According to r2SCAN, BaHf₃N₄ (P6₃/mmc) has an unscreened plasma frequency of 5.12 eV, a root-mean-square Fermi velocity of 7.18 ×10⁵ m/s, a figure of merit ρ_0λ of 14.2 ×10⁻¹⁶ Ω m², an ω_p,min of 4.48 eV, a highest plasma frequency ω_p in any direction of 5.41 eV and a resistivity scaling figure of merit ρλ for the best axis of 12.5 ×10⁻¹⁶ Ω m².
According to r2SCAN, Na₂MgIn (F-43m) has an unscreened plasma frequency of 4.97 eV, a root-mean-square Fermi velocity of 7.67 ×10⁵ m/s and a figure of merit ρ_0λ of 16.0 ×10⁻¹⁶ Ω m².
According to r2SCAN, La₂Rh₅Cu₅ (Pmmm) has an unscreened plasma frequency of 3.28 eV, a root-mean-square Fermi velocity of 3.33 ×10⁵ m/s, a figure of merit ρ_0λ of 16.7 ×10⁻¹⁶ Ω m², an ω_p,min of 2.22 eV, a highest plasma frequency ω_p in any direction of 3.71 eV and a resistivity scaling figure of merit ρλ for the best axis of 12.1 ×10⁻¹⁶ Ω m².
At the r2SCAN level, Ta₄Ru₅Rh (C2/m) shows an unscreened plasma frequency of 2.99 eV, a root-mean-square Fermi velocity of 3.40 ×10⁵ m/s, a figure of merit ρ_0λ of 21.2 ×10⁻¹⁶ Ω m², an ω_p,min of 2.06 eV, a highest plasma frequency ω_p in any direction of 3.80 eV and a resistivity scaling figure of merit ρλ for the best axis of 13.9 ×10⁻¹⁶ Ω m².
At the r2SCAN level, Pr₂Co₃Ge₅ (Ibam) shows an unscreened plasma frequency of 2.55 eV, a root-mean-square Fermi velocity of 2.81 ×10⁵ m/s, a figure of merit ρ_0λ of 23.7 ×10⁻¹⁶ Ω m², an ω_p,min of 2.45 eV, a highest plasma frequency ω_p in any direction of 2.67 eV and a resistivity scaling figure of merit ρλ for the best axis of 22.6 ×10⁻¹⁶ Ω m².
At the r2SCAN level, Zn₁₇Ga₂ (R-3m) shows an unscreened plasma frequency of 5.91 eV, a root-mean-square Fermi velocity of 8.89 ×10⁵ m/s, a figure of merit ρ_0λ of 13.3 ×10⁻¹⁶ Ω m², an ω_p,min of 5.81 eV, a highest plasma frequency ω_p in any direction of 5.96 eV and a resistivity scaling figure of merit ρλ for the best axis of 13.1 ×10⁻¹⁶ Ω m².
According to r2SCAN, Pd₄Cu₅ (I4/mmm) has an unscreened plasma frequency of 5.95 eV, a root-mean-square Fermi velocity of 6.15 ×10⁵ m/s, a figure of merit ρ_0λ of 9.81 ×10⁻¹⁶ Ω m², an ω_p,min of 5.85 eV, a highest plasma frequency ω_p in any direction of 6.15 eV and a resistivity scaling figure of merit ρλ for the best axis of 9.75 ×10⁻¹⁶ Ω m².
At the r2SCAN level, Nb5MnRu6 (Immm) shows an unscreened plasma frequency of 2.69 eV, a root-mean-square Fermi velocity of 2.74 ×10⁵ m/s, a figure of merit ρ_0λ of 21.5 ×10⁻¹⁶ Ω m², an ω_p,min of 2.43 eV, a highest plasma frequency ω_p in any direction of 2.88 eV and a resistivity scaling figure of merit ρλ for the best axis of 17.6 ×10⁻¹⁶ Ω m².